Task: estimate the r2SCAN+D3(BJ) result for an isolated sheet of HfZrTaS6 (Cm, No. 8) (1 layer) (remark: doubtful).
Answer: vacuum work function 5.3 eV

Task: estimate the PBEsol result for a (100)-oriented Ta9Nb2 surface (C2/m, No. 12) (7.7 Å film).
Answer: vacuum work function 4.0 eV

Task: estimate the v2-sregTM result for a (101)-oriented HfAgGe2 surface (P4/nmm, No. 129) (7.1 Å film) (remark: doubtful).
Answer: vacuum work function 4.8 eV

Task: estimate the PBEsol result for a (010)-oriented LaY2Ni4Zn2 surface (C2/m, No. 12) (4.1 Å film).
Answer: vacuum work function 2.7 eV